Calculated properties

Task: estimate the r2SCAN result for LiAlGeO4 in Imma.
Answer: heat of formation -2.48 eV atom⁻¹

Task: estimate the r2SCAN result for tetragonal Li₂PdF₄ in I4/mmm.
Answer: heat of formation -2.33 eV atom⁻¹

Task: estimate the r2SCAN+rVV10 result for RbCrRe2As3 in P21/m.
Answer: heat of formation -0.24 eV atom⁻¹

Q: What does r2SCAN give for Na2O2 in I-4m2?
A: The heat of formation is -1.08 eV atom⁻¹.
As measured, Na2O2 (P-62m) has a formation enthalpy of -511.7 kJ/mol, or -1.326 eV/atom (298 K).

Task: estimate the r2SCAN+rVV10 result for SrCdBi2 in I4/mmm.
Answer: heat of formation -0.59 eV atom⁻¹

Q: What does r2SCAN+U+rVV10 give for Rb3Mo2Cl9 in R3m?
A: The heat of formation is -1.77 eV atom⁻¹.

Q: What does r2SCAN give for monoclinic LiBC₃ in Cm?
A: The heat of formation is -0.19 eV atom⁻¹.

Q: What does r2SCAN give for orthorhombic BaSrThO₄ in Cmc2₁?
A: The heat of formation is -3.38 eV atom⁻¹.